Simulation summary

Compound, Symmetry, System, Method, Volume [Å^3/atom]
NbAu, P21/m, -, HSE12+SOC, 17.4
Ti3NbN, Pm-3m, -, vdW-DF3-opt2, 14.3
Cu2MgTiS2Se2, Fmm2, -, r²SCANh, 21.1
ZnSnSb2, I-42d, -3% uniaxial strain along [110], SOGGA, 30.3
Y3CuZn2, P4/mmm, -, HSE06, 22.5
Ir4Bi4Se3S, R3, -, r²SCAN, 20.9
Sc2InN3, P-3m1, under biaxial strain of -1.2% in the (0001) plane, PBEsol, 11.4
Se2O, C2, -, HSE06+D3, 22.1
Co3PtN, Pm-3m, -2% biaxial strain in the (001) plane, SevenNet-0 (machine-learned potential), 10.3
BAl3P3Sb, Pmm2, -, LDA, 19.4
Cd6Se3STe2, C2, -, r²SCAN, 30.2
K2NaLiSSe, Pmm2, under biaxial strain of +1% in the (100) plane, r²SCAN, 25.7
Ca2Pb3O8, C2/m, -, r²SCAN, 15.3
La2PtGa3, Imm2, -, PET-OMAD-S (machine-learned potential), 22.7
ZrTaGe2Si2, C2/m, -, PET-OMAD-S (machine-learned potential), 16.2
KNaOsO4, I-4, -, HSE06, 20.1